[HSE06 hybrid DFT] polar orthorhombic (Pca21) Hf0.5Zr0.5O2 with Gd on 12.5% of the cation sites and F on 6.25% of the anion sites, stress-free, one quasi-random Hf14Zr14Gd4O60F4 cell (remark: not checked against measurements): Hill bulk modulus = 202 GPa, Hill shear modulus = 101 GPa
[r2SCAN+rVV10] monoclinic Hf0.25Zr0.75O2, space group P21/c, doped with aluminum (6.25% of cation sites) and containing 1.56% compensating oxygen vacancies, stress-free, Zr23Hf7Al2O63 SQS supercell, one configuration (remark: not checked against measurements): Hill bulk modulus = 190 GPa, Hill shear modulus = 87 GPa